Calculated properties

## amorphous Si3N4 with 4.3 NH2 and 4.3 NH per nm², benzaldehyde adsorbed, 1.16 nm² cell, gas at 10 Pa
transition-state theory on HSE06-D3(BJ)//r2SCAN+rVV10 results
remark: not checked against measurements; one patch of a glass that a learned potential made; the slab has a lower form
log10 of the equilibrium fractional coverage by the intact molecule at 250 °C, ignoring reactions: -5.4

## hydrolysis of the In–Sb bond in the InSb cluster model InCl2(H2O)-SbH2 by H2O in aqueous solution, hydrolysis pathway, in pure water, 3 extra water molecules treated explicitly
B3LYP-D4/C-PCM results
remark: this method missed its lab check; the metal has fewer neighbors than in many solids, so may react far more easily than its film; the metal may hold too few waters; ωB97M-V's barriers on metals are below measured ones
ΔG at 25 °C from the lower to the upper of the two points defining the ωB97M-V barrier: 116.0 kJ mol⁻¹

## gaseous SF6⁻, doublet, anion of: sulfur hexafluoride
ωB97X-D3(BJ) results
zero-point vibrational energy (ZPVE): 0.373 eV
smallest harmonic wavenumber: 116 cm^-1
largest harmonic wavenumber: 743 cm^-1

## CH3CH(CH3)O adlayer on the Al-terminated γ-TiAl(110) surface, slab area 1.37 × 10⁻¹⁴ cm² per cell
RPBE//rev-vdW-DF2 results
remark: not checked against measurements; the surface itself rearranges
average formation energy per adsorbate at a coverage of 5.1 nm⁻², relative to gas-phase CH4, H2O and H2: 2.57 eV
average formation energy per adsorbate at a coverage of 5.8 nm⁻², relative to gas-phase CH4, H2O and H2: 2.87 eV

## isolated Mo adatom on Co(0001), adsorbed without reacting with the surface
RPBE results
remark: the same calculation in r2SCAN+rVV10 missed its lab check
binding energy relative to the free atom (positive = bound): 3.41 eV

## Co at the Σ11 (113)[1-10] symmetric tilt grain boundary in fcc Ir, substituting for Ir, 1.17 solute atoms per nm²
DFT (r2SCAN) results
minimum Co-Ir distance: 2.53 Å
Bader charge of the Co solute: 0.60 e
segregation-induced normal expansion of the grain boundary, relative to the undecorated boundary: -0.02 Å
m_Co, magnetic moment of the Co solute: 1.98 Bohr magnetons

## isolated system of one neutral iridium atom and one neutral bismuth atom, energies in the center-of-mass system, collision at zero impact parameter, lowest state found
scalar-relativistic ωB97M-V results
remark: not checked against measurements
distance of closest approach at 300 eV: 1.057 Å
distance of closest approach at 1000 eV: 0.802 Å
distance of closest approach at 3000 eV: 0.602 Å

## gas-phase dissociative electron attachment e⁻ + HfCl3(OiPr) → HfCl2(OiPr)⁻ + Cl
r2SCAN-D4//ωB97X-D3(BJ) results
remark: not checked against measurements
thermodynamic threshold (T = 0 K): 4.56 eV

## a free-standing (001) film of 12 cation layers cut from polar orthorhombic (Pca21) Hf0.5Zr0.5O2, polar axis c, Hf and Zr in alternate planes, with 2 H2O taken up on each face and 1 × (H⁺ taken off on the positive face and H⁺ added on the negative face) per 26 Å² cell
r2SCAN on r2SCAN+rVV10 geometries results
remark: not checked against measurements; sensitive to the arrangement of H
vacuum level step across the film (positive-polarization side minus negative-polarization side): 0.99 eV

## amorphous oxide with a metal composition of In:Ga:Zn = 3:1:2, Ga atom (bonded to 4 O at 1.81 to 1.85 Å), pristine structure from quench run 4
LAK on r2SCAN geometries results
remark: such values missed their lab check; a learned potential made the glass
quadrupole interaction constant C_Q of the ⁷¹Ga nucleus: 9.6 MHz

## amorphous SiO2 surface with 4.1 OH nm⁻², etch step (*O)SiF3 + HF(g) + H2O(g) → *OH + H2O(g) + SiF4(g) (HF breaking the last Si-O back bond, with H2O as the proton's relay; once the site has reacted with 1 HF), initial bond lengths at one Si site: Si–F 1.56, 1.57, 1.57 Å, Si–O 1.59 Å, cell area 1.45 nm²
r2SCAN+rVV10 results
remark: this method missed its lab check on barriers; a barrierless path may exist; one patch of a glass that a learned potential made; one site of one small amorphous model; the surface is metastable, as it has a lower form
E_a from the adsorbed state: 0.34 eV
transition state energy with respect to the separated reactants: -1.05 eV
backward barrier from an intermediate: 0.20 eV
overall activation energy with desorption included, taken as the largest climb from any state to a later one: 1.27 eV

## Ge–Cl cleavage reaction of Ge(OH)3-Cl with OH⁻ in water, 3 additional explicit water molecules, 1 M etchant, associative pathway, not the lowest path found
ωB97M-V/C-PCM//B3LYP-D4 results
remark: this method missed its lab check
overall free-energy barrier ΔG‡ (25 °C, largest climb from the reactants or any earlier minimum): 32.7 kJ mol⁻¹

## a-InGaZnO4 (low density, 5.53 g/cc), O atom (bonded to 2 In and 1 Ga; 3.09 Å from the defect) at an O vacancy (charge 0; the missing O was bonded to 1 In, 1 Ga and 2 Zn; nearest metals Ga at 1.6 Å, Zn at 1.8 Å, In at 2.2 Å, Zn at 2.6 Å and Ga at 3.5 Å)
DFT (r2SCAN) results
remark: such values missed their lab check; a learned potential made the glass
¹⁷O quadrupole coupling C_Q (eQV_zz/h): 3.37 MHz
quadrupolar asymmetry: 0.28

## gas-phase dissociative ionization e⁻ + CoCl2(NMe3) → CoCl2⁺ + NMe3 + 2 e⁻
B2GP-PLYP-D3(BJ)//ωB97X-D3(BJ) results
remark: not checked against measurements
thermodynamic threshold (T = 0 K): 11.99 eV

## P_Rh defect 4.0 Å below the Rh(110) surface
BEEF-vdW on rescaled rev-vdW-DF2 geometries results
remark: the same calculation in rev-vdW-DF2 missed its lab check on pure metals
P-on-Rh defect formation energy E_f (chemical potentials: gas-phase PH3 − 3/2 H2 for P, elemental solid for Rh): -0.48 eV
E_seg (vs. equivalent site 5.2 Å deep, negative when this site is preferred): -0.02 eV

## bixbyite In2O3 (Ia-3), Mg on In's site next to a vacancy of In, charge 0, spin 1, on the In site with 6 O at a mean 2.18 Å and the In site with 6 O at a mean 2.19 Å, about C1 symmetry, nucleus: In with 5 O at 2.09 to 2.16 Å, 2.97 Å from the atom with the most spin
r2SCAN on HSE06 geometries results
remark: the isotropic part lacks core polarization
Fermi contact hyperfine parameter a of ¹¹⁵In: -9.92 MHz
anisotropic ¹¹⁵In hyperfine interaction constant b (A∥ = a + 2b): 0.74 MHz

## As in place of one Al atom 2.2 Å below the Al/Rh-terminated RhAl(110) surface
rev-vdW-DF2 results
remark: this method missed its lab check on pure metals
As-on-Al defect formation energy E_f (chemical potentials: gas-phase AsH3 − 3/2 H2 for As, elemental solid for Al): 1.20 eV
E_seg (vs. equivalent site 4.3 Å deep, negative when this site is preferred): -0.57 eV

## rhombohedral BTO, C-on-O substitution (CO)
r2SCAN with HSE06 band edges results
no-phonon line energy for hole trapping by the defect in charge state 0: 2.39 eV
relaxation energy E_rel (hole capture, initial charge 0): 1.60 eV
average vibrational quantum for hole capture by a center of charge 0: 27 meV
lower bound on the HR factor for hole capture at charge 0: 58.9
classical nonradiative hole-trapping barrier (defect charge 0 before capture): 0.10 eV
full width at half maximum of the emission band at 300 K for hole capture at charge 0: 0.71 eV

## gas-phase reaction Cr(acnac)3 → Cr(acnac)2 + acnac, acnac: 4-methylamino-3-penten-2-onato
a collision-limit estimate on ωB97M(2)//PBE0-D3(BJ) results
remark: not checked against measurements
log10 of the upper limit to the high-pressure-limit rate constant (s⁻¹) at 200 °C: -14.3
log10 of the upper limit to the high-pressure-limit rate constant (s⁻¹) at 300 °C: -8.0
log10 of the upper limit to the high-pressure-limit rate constant (s⁻¹) at 400 °C: -3.5

## free-standing HfO2 slab (parent phase: monoclinic P21/c, orientation: (-101), cation layers: 8), after adsorption of 1 H2O per 35 Å² on each of the two surfaces
r2SCAN+rVV10 results
remark: not checked against measurements
excess energy over the bulk monoclinic (P21/c) polymorph and free H2O molecules at 0 K: 254.3 meV per cation

## amorphous oxide with a metal composition of In:Ga:Zn = 2:1:1, Zn atom (neighbours O at 1.92, 1.94, 1.96 and 2.12 Å; H at 1.73 Å; nearest metal In at 2.93 Å; 1.73 Å from the defect) at interstitial H (charge 0; as H on metal; nearest metals Zn at 1.7 Å, In at 2.5 Å, Ga at 2.6 Å, In at 2.7 Å and In at 2.7 Å)
HSE06 on r2SCAN geometries results
remark: a learned potential made the glass; this form is never the stable one in HSE06
spin-up minus spin-down s-electron count in the atomic PAW sphere: -0.016 electrons
l = 1 projected spin population in the atom's PAW augmentation sphere: -0.006 electrons
d-orbital spin population in the atom's PAW sphere: 0.091 electrons

## amorphous oxide with a metal composition of In:Ga:Zn = 2:1:3, Zn atom (bonded to 4 O at 1.93 to 2.05 Å), pristine structure from quench run 2
HSE06 on r2SCAN geometries results
remark: such values missed their lab check; a learned potential made the glass
C_Q(⁶⁷Zn): 9.7 MHz

## niobium disilicide (P6222, no. 180), free-standing 0.37 nm thick (10-10) film, 5 atomic planes thick, silicon outermost on each side, initially 0.66 Å from the silicon plane beneath, conduction along [1-210] at 300 K, decomposed by atomic-sphere weights
DFT (r2SCAN) results
layer-resolved ballistic conductance fraction (layer 1 from the top, Si plane): 8.0 %
layer-resolved ballistic conductance fraction (layer 2 from the top, Si plane): 3.3 %
layer-resolved ballistic conductance fraction (layer 3 from the top, Nb plane): 78.7 %
layer-resolved ballistic conductance fraction (layer 4 from the top, Si plane): 3.0 %
layer-resolved ballistic conductance fraction (layer 5 from the top, Si plane): 7.0 %

## ZrGeSb (P4/nmm, no. 129), r2SCAN-optimized geometry
r2SCAN + Boltzmann transport with a constant relaxation time results
remark: this method missed its lab check on Hall coefficients for a constant mean free path; a component's sign depends on the scattering that is assumed; so anisotropic that a polycrystal's value can lie far from the mean
295 K ordinary Hall coeff. (low field, B along a, − for electrons, + for holes): -1.37 ×10⁻¹⁰ m³/C
ordinary Hall resistivity per unit field ρ_H/B at 295 K for weak B along c (negative for electron-like conduction): 2.64 ×10⁻¹⁰ m³/C
direction-averaged ordinary low-field Hall coefficient R_H at 295 K (negative for electrons): -0.035 ×10⁻¹⁰ m³/C

## wurtzite AlN with B on 4.17% of the cation sites, (0001) film at 0% biaxial strain, one quasi-random Al46B2N48 cell
r2SCAN+rVV10 results
density: 3.294 g/cm^3
effective IR-active phonon frequency for E ⊥ c: 674 cm^-1
effective frequency of polar phonons polarized along c: 625 cm^-1

## fluorite-type Sn2Pt (Fm-3m, no. 225), r2SCAN-optimized geometry
DFT (r2SCAN) results
average Fermi velocity: 10.4 ×10⁵ m/s

## amorphous ternary oxide containing indium and zinc in a mole ratio of 1 to 1, In atom (bonded to 5 O; to 6 O without the defect; 2.61 Å from the defect) at an O vacancy (charge 0; the missing O was bonded to 2 In and 3 Zn; nearest metals Zn at 1.7 Å, In at 2.0 Å, Zn at 2.2 Å, Zn at 2.6 Å and In at 2.6 Å)
HSE06 on r2SCAN geometries results
remark: such values missed their lab check, which had only other elements; a learned potential made the glass
C_Q(¹¹⁵In): 154 MHz

## CH3N(C)CH2 adsorbed on the Ru (0001) facet
rev-vdW-DF2 results
nearest surface Ru distance from adsorbate C: 1.98 Å
nearest surface Ru distance from adsorbate N: 2.17 Å
longest C–N bond in the adsorbed species: 1.49 Å
r(C–H) within the adsorbate: 1.10 Å

## near-interface C dangling bond with three Si back-bonds at SiO2/4H-SiC(11-20), depth 0.9 Å in 4H-SiC, interface 1
hybrid DFT (HSE06) results
remark: one site in one model; this method failed its lab check
trap energy E_T − E_V for the 0/-1 transition, with E_V of 4H-SiC: 1.88 eV

## silicon carbide (P63mc, no. 186), B on Si's site at the single Shockley stacking fault (4,2) on (0001), 6H, Zhdanov sequence towards the Si face, q = -1
PBEsol on r2SCAN geometries results
remark: not checked against measurements
dopant segregation energy at the site closest to the fault plane, taken from the side of the polar fault with the lower dopant energy, negative values meaning segregation is favored: -0.015 eV
dopant segregation energy at the most favorable site near the fault, taken from the side of the polar fault with the lower dopant energy, negative values meaning segregation is favored: -0.040 eV

## single Mo adatom on the Cu_0.75Ti_0.25 top layer of Cu(100)
DFT (PBEsol) results
remark: the added element's arrangement is assumed
shortest interatomic distance to Ti at the top of the lowest hopping barrier: 2.33 Å
transition-state height above the clean surface's topmost atom, for the lowest-barrier hop: 1.33 Å
Bader charge at the saddle point for the most favorable hop: -0.32 e
size of the adatom's Hirshfeld spin moment at the activated state of the easiest hop: 0.03 Bohr magnetons

## AlN(0001), with NH2 on three in four of the top Al atoms and NH3 on the rest, surface N atom (bonded to 3 H and Al; donating 2 H bonds to N, donating an H bond to O; 0.1 Å below the adsorbate-free surface's top heavy atom) beside reacted acetic acid (split into C2H3O2 (with no bond to the surface) and H (on N)), coverage 1.00 per nm²
r2SCAN on r2SCAN+rVV10 geometries results
remark: the slab has an unscreened polarization field; other products may be lower
N Bader charge (ground state): -1.54 e
final-state Bader charge of N, including the core-hole charge: -1.43 e